First-principles data

When Ca3HgO4(021) surface [Pmmn] is calculated with r2SCAN meta-GGA, the ionization potential is 3.62 eV. When TiGe2O6(110) surface [P4_2/mnm] is calculated with r2SCAN meta-GGA, the ionization potential is 8.05 eV. When Sr2CuZn2P3(0001) surface [P6_3/mmc] is calculated with r2SCAN meta-GGA, the ionization potential is 4.01 eV. We ran r2SCAN meta-GGA on Li2EuSiS4(100) surface [I-42m] and found that its ionization potential is 4.44 eV. We ran r2SCAN+rVV10 on RbK2Ag3P2(0001) surface [R-3m] and found that its ionization potential is 2.29 eV. When the (100) surface of In4As3Te [I-42m] is calculated with r2SCAN+rVV10, the ionization potential is 4.80 eV. We ran r2SCAN meta-GGA on double perovskite La2MgGeO6(10-14) surface and found that its ionization potential is 6.32 eV. When MnGe2Se4(100) surface [Pnma] is calculated with r2SCAN meta-GGA, the ionization potential is 4.99 eV. When the (010) surface of PdGeS [Pca21] is calculated with r2SCAN meta-GGA, the ionization potential is 5.79 eV. We ran r2SCAN meta-GGA on Cs2MnTe2(010) surface [Ibam] and found that its ionization potential is 3.31 eV. As measured, the (110) surface of InAs (F-43m) has an ionisation energy of 5.31 eV (single crystal, (110) face, 2.5e+15 carriers per cm³, 300 K, photoelectric emission). When the (110) surface of zinc-blende InAs [F-43m] is calculated with r2SCAN meta-GGA, the ionization potential is 5.09 eV. When ordered MgTe0.25Se0.75(11-20) surface [R3m] is calculated with r2SCAN meta-GGA, the ionization potential is 5.90 eV.